With harmonic transition-state theory on r²SCAN+rVV10//rev-vdW-DF2, we obtain for the splitting of CHNH2* into NH2* and CH* on the TaSi2(10-12) surface with silicon as the outermost layer (remark: the same calculation in rev-vdW-DF2 missed its lab check on barriers) a log10 of the backward rate constant in s⁻¹ (300 °C, per site at unit coverages) of -8.1.